First-principles data

compound	space group	method	remark	D(E) averaged from about 0.4 eV below to about 0.4 eV above EF [states/eV per atom]
W2MoReS8	P3m1	GFN1-xTB (tight binding)	doubtful: it relaxed to a cell whose proportions differ from the given one's by over 8%	0.215
trigonal SeSn₂Te₇W₂	P3m1	rev-vdW-DF2	-	0.409